DFT results

HF adsorbed on Mo(110) / detailed balance with unit sticking on optB88-vdW//rev-vdW-DF2 (remark: the same calculation in rev-vdW-DF2 missed its lab check on binding energies) / log10 of the desorption rate constant in s⁻¹ (200 °C): 10.8 / log10 of the desorption rate constant in s⁻¹ (300 °C): 11.3 / log10 of the desorption rate constant in s⁻¹ (400 °C): 11.6